First-principles data

bare cubic TaN(100), distorted, C atom (bonded to H and 2 C, and to Ta of the surface; C-C 1.45 to 1.46 Å, C-surface Ta 2.36 Å; one of 2 alike) of intact adsorbed CoCp2, coverage 0.65 per nm² by r2SCAN+rVV10 (remark: the thin slab distorts; the surface is metastable, as it has a lower form; partly dissociated, with a bond stretched by over 18%) → carbon–hydrogen bond length 1.09 Å, height along the surface normal, measured from the adsorbate-free slab's topmost heavy atom 1.7 Å
4H-SiC (space group P63mc), Be on Si's site next to interstitial H, 4H polytype, charge 0, spin 1/2, on the quasi-cubic site of Si, about C1 symmetry, nucleus: C with 1 Be at 1.78 Å and 3 Si at 1.85 to 1.87 Å, 3.14 Å from the atom with the most spin by r2SCAN on HSE06 geometries (remark: in a test radical the isotropic part was over 25% off the all-electron value) → ¹³C Fermi contact term a 15.6 MHz, anisotropic ¹³C HFC A<sub>aniso</sub> (A∥ = A<sub>iso</sub> + 2A_aniso) 10.4 MHz
ordered Hf<sub>0.5</sub>Zr<sub>0.5</sub>O<sub>2</sub> (space group Pc, No. 7), W<sub>Hf</sub>–Y<sub>Hf</sub>, polar orthorhombic phase, Hf and Zr in alternate (001) planes, charge 0, spin 1/2, about C1 symmetry, nucleus: W with 7 O at 1.89 to 2.25 Å, part of the defect and with the most spin by HSE (remark: transition-metal guests' couplings missed their lab check; much of the isotropic part may be the PAW potential's error; the PAW potential made test molecules' isotropic parts too large; the orbital term is left out, and may be large; the isotropic part lacks core polarization; in a test radical the isotropic part was over 25% off the all-electron value) → ¹⁸³W Fermi contact coupling a<sub>iso</sub> -174 MHz
hydroxylated β-Ga2O3(010), with 5.8 terminal OH and 5.8 bridging OH per nm², reaction O-H* + WF6 → O-WF5* + HF (first ligand exchange), 1.37 nm² cell by ωB97M-V//r2SCAN+rVV10 (remark: not checked against measurements) → reaction energy after desorption of the gaseous product, relative to the separated reactants -0.56 eV, reaction energy ΔE, separated reactants → separated products, at the most favorable site found -0.97 eV, pre-desorption reaction energy, from separated reactants to adsorbed products -0.95 eV, product desorption energy 0.39 eV
pristine NiAl (110) facet, F atom (bonded to C; one of 6 alike) of intact adsorbed hexafluoroacetylacetone (enol), adsorbed at a surface density of 1.08 × 10¹⁴ per cm² by RPBE ΔSCF on r2SCAN+rVV10 geometries (remark: not checked against measurements) → core-level F 1s binding-energy shift (relative to F bonded to C in gaseous Hhfac, a mean over 6 such atoms, after adding the adsorbate-free surface's work function) -2.18 eV
AlHBr2 adsorbed on Al-terminated D023-ZrAl3(110) by detailed balance with unit sticking on RPBE//rev-vdW-DF2 (remark: the same calculation in rev-vdW-DF2 missed its lab check on binding energies) → log10 of the desorption rate constant in s⁻¹ at 200 °C 0.6, log10 of the desorption rate constant in s⁻¹ at 300 °C 3.4, log10 of the desorption rate constant in s⁻¹ at 400 °C 5.4
trigonal ditantalum nitride (Ta<sub>2</sub>N) (space group P-31m, No. 162), Ar interstitial migration by RPBE on rescaled r2SCAN geometries (remark: not checked against measurements; the lowest interstitial has a host atom off its site, which may take a high barrier to reach; in the undisturbed crystal it would dissolve less, bind to vacancies more strongly and perhaps move faster; the small cell strains the saddle, raising its energy) → classical energy barrier to three-dimensional migration (no ZPE) 1.19 eV, migration energy E<sub>m</sub> for three-dimensional diffusion including r2SCAN ZPE 1.19 eV
amorphous In-Ga-Zn-O (In:Ga:Zn = 2:3:1), O atom (bonded to 1 In and 2 Ga; 3.24 Å from the defect) at an O vacancy (charge +2; the missing O was bonded to 1 In and 2 Ga; nearest metals In at 2.0 Å, Ga at 2.3 Å, Ga at 2.5 Å, Ga at 3.5 Å and Ga at 3.7 Å) by LAK on r2SCAN geometries (remark: such values missed their lab check; a learned potential made the glass; includes a lasting rearrangement of the glass) → nuclear quadrupole coupling constant C_Q of ¹⁷O 5.24 MHz
MoI<sub>4</sub>(g) + (10/3) SiH<sub>3</sub>N(CH<sub>3</sub>)<sub>2</sub>(g) ⟶ MoSi<sub>2</sub>(s) + (4/3) SiI<sub>3</sub>N(CH<sub>3</sub>)<sub>2</sub>(g) + 2 CH<sub>3</sub>NCH<sub>2</sub>(g) + 6 H<sub>2</sub>(g) by rev-vdW-DF2 (remark: this method missed its lab check, putting depositions too far uphill) → E<sub>elec</sub>(products) − E<sub>elec</sub>(reactants) -0.94 eV, free energy of reaction, ΔG<sub>r</sub>, at 200 °C and a partial pressure of 1 bar for each gas -3.96 eV, free energy of reaction, ΔG<sub>r</sub>, at 300 °C and a partial pressure of 1 bar for each gas -4.49 eV, free energy of reaction, ΔG<sub>r</sub>, at 400 °C and a partial pressure of 1 bar for each gas -5.02 eV
sphalerite-type AlN with P on 8.33% of the anion positions, supercell of Al<sub>48</sub>P<sub>4</sub>N<sub>44</sub>, σ<sub>ij</sub> = 0 for all components by HSE06 on r2SCAN+rVV10 geometries (remark: not checked against measurements) → ΔE<sub>v</sub> relative to wurtzite (anion alignment) 0.63 eV, shift of the conduction band minimum from its wurtzite-phase value, referenced to the anions -1.49 eV
Ru (space group P63/mmc), ordered alloy with Te on 1 of 16 Ru sites, neutral Ru15Te cell of symmetry P-6m2, in tension along [0001], other stresses relaxed by r²SCAN (remark: run without spin, though a magnetic state lies lower at the highest stress) → stored elastic energy at 1% elongation 2.0 meV atom⁻¹, stored elastic energy at 2.5% elongation 12.3 meV atom⁻¹, stored elastic energy at 5% elongation 46.5 meV atom⁻¹, stored elastic energy at 7.5% elongation 98.1 meV atom⁻¹, stored elastic energy at 8.8% elongation 128.7 meV atom⁻¹, stored elastic energy at 10% elongation 161.7 meV atom⁻¹
H abstraction from CH<sub>3</sub>OH* forming CH<sub>3</sub>O* and H* on Rh(111) functionalized with 1.3 acac per nm², 1.57 nm² cell, acac: acetylacetonate by rev-vdW-DF2 → TS O···H distance (bond cleavage) 1.54 Å, modulus of the imaginary harmonic frequency of the transition structure on a rigid slab 672 cm^-1, total net Bader charge of the adsorbed species in the TS geometry -0.28 e, change in forward activation energy on including zero-point energy -0.24 eV
rutile GeO2 (space group P42/mnm), Cr on Ge's site, net spin 1 μB at charge +1 and 2 μB at charge 0 by DD-r2SCAN (remark: a lower electronic state was found; such values missed their lab check) → Franck–Condon relaxation energy in charge state +1 after a vertical transition from charge state 0 0.76 eV, dimensionless Huang–Rhys coupling constant S for the defect relaxing in charge state +1 from its charge 0 geometry 10, effective phonon energy ħΩ in charge state +1, along the +1/0 configuration coordinate 65 meV, Franck–Condon relaxation energy in charge state 0 after a vertical transition from charge state +1 0.81 eV, dimensionless Huang–Rhys coupling constant S for the defect relaxing in charge state 0 from its charge +1 geometry 11, effective phonon energy ħΩ in charge state 0, along the +1/0 configuration coordinate 68 meV
CuInP2S6-type monolayer of CuGaP2S6 in its polar form, the polar form is taken with its dipole pointing up, in an applied vertical field D/ε0, positive upward, atoms held fixed, steps are vacuum above minus below, without the applied field's own drop by DFT-LDA (remark: not checked against measurements) → ΔV at D/ε<sub>0</sub> = 2 V/nm 1457.4 mV
clean Cu(111), N atom (in C2H6N; bonded to 2 C, and to 2 Cu of the surface; one of 2 alike) of the adsorbed product of the step Ti(NMe2)3* → Ti(NMe2)2* + NMe2* (earlier: Ti(NMe2)4 dissociates at its bond to NMe2), adsorbed at a surface density of 1.14 × 10¹⁴ per cm² by r2SCAN ΔSCF on r2SCAN+rVV10 geometries (remark: its lab check passed, but had no case like this; the product may have lower forms) → N 1s binding energy (referenced to the Fermi level, calibrated to one measured line) 397.74 eV
a Si vacancy near the interface of Al2O3 on 4H-SiC(0001), 0.8 Å into the 4H-SiC from interface 1, the Si face, (0001), of 4H-SiC against Al2O3, at a site bonded to 3 C + 1 O, Fermi level at the VBM of 4H-SiC, against Si by HSE (remark: one site in one model; includes a wider rearrangement of the stack; a broken-symmetry spin state; not checked against measurements) → E<sub>f</sub> (q = -1) 9.74 eV